Calculated properties

crystal	space group	theory	calculated energy band gap [eV]
AgZnGaSe3	I-42d	DFT-HSE06	1.58
Ag2MgSiTe4	I-4, tetragonal	DFT-HSE06	1.80
Ca6N2Te3	R-3c, rhombohedral	G0W0 with spin-orbit coupling	3.29
layered perovskite Rb2NiF4	-	DFT-HSE06	6.25
LiAg23S8F8	P1	DFT-HSE06	1.54
Sr4Al6O12Se	I-43m	DFT-r2SCAN	3.53
Ca7Sn16WO32	P1, triclinic	DFT-HSE06	0.41
Ga2SiTe	I-42d, tetragonal	G0W0 with spin-orbit coupling	1.45
Y3Sn6N11	P4bm, tetragonal	DFT-HSE06	2.01
ordered Pb4Mg0.25Zn0.75TiNb2O12	Cm, monoclinic	G0W0 with spin-orbit coupling	3.47
ordered AgIn0.5Al0.5O2	P-3m1, trigonal	G0W0 with spin-orbit coupling	2.13
ordered In0.5Al0.5Bi	P-4m2, tetragonal	r²SCAN+rVV10	0.00